Q: What does DFT-r2SCAN give for a (10$\bar{1}$0)-oriented surface of SnZn$_3$Ca$_4$ [R$\bar{3}$m] (film thickness 7.5 Å)?
A: The density of states within about 0.2 eV of the Fermi level is 0.672 states/eV per atom.

Task: estimate the r2SCAN+D3(BJ) result for MoNbS$_2$Se$_2$ [Cm].
Answer: density of states within about 0.2 eV of the Fermi level 0.514 states/eV per atom

Q: What does DFT-HSE06 give for a thin film exposing the (100) face of Pt$_4$BaSi$_4$ (~13 Å thick, indexed on the ordered crystal's axes, outermost Pt replaced by Pd)?
A: The density of states within about 0.2 eV of the Fermi level is 0.206 states/eV per atom.

Q: What does DFT-r2SCAN give for a (110)-oriented surface of YCa$_4$Se$_5$ [I4/mmm] (film thickness 11.6 Å)?
A: The density of states within about 0.2 eV of the Fermi level is 0.172 states/eV per atom.

Task: estimate the DFT-PBEsol result for a (100)-oriented surface of CuPdAsO [P4/nmm] (film thickness 3.9 Å) (remark: doubtful).
Answer: density of states within about 0.2 eV of the Fermi level 0.385 states/eV per atom

Q: What does DFT-PBEsol give for the (010) surface of V2Se3 [Cm] (15.5 Å film)?
A: The density of states within about 0.2 eV of the Fermi level is 0.512 states/eV per atom, the spin polarisation near the Fermi level is -3.77 % and the largest spin moment on one atom is 0.910 μB.

Task: estimate the r2SCAN+SOC result for the (001) surface of Au2Ag3In2 [C2/m] (13.1 Å film) (remark: doubtful).
Answer: density of states within about 0.2 eV of the Fermi level 0.370 states/eV per atom

Q: What does HSE12s give for a (001)-oriented surface of Cu$_2$NiLa [P$\bar{1}$] (film thickness 6.0 Å)?
A: The density of states within about 0.2 eV of the Fermi level is 0.764 states/eV per atom.